Ca2MgScAlSiO8 (P21/m) was studied in DFT-r2SCAN, where its heat of formation equals -3.4 eV atom⁻¹.

Within DFT-r2SCAN, BaMgTaN3 (Cmcm) is found to have a heat of formation of -1.3 eV atom⁻¹.

Within DFT-PBEsol, TiVMoN3 (R3) is found to have a heat of formation of -1.3 eV atom⁻¹.

Within r2SCAN+rVV10, BeZnAsI (Cc) is found to have a heat of formation of -0.3 eV atom⁻¹.